Simulation summary

Task: estimate the r2SCAN result for triclinic SnB₂ZrS₃O₃ [P1].
Answer: orientationally averaged effective hole mass (harmonic average) 1.427 m_0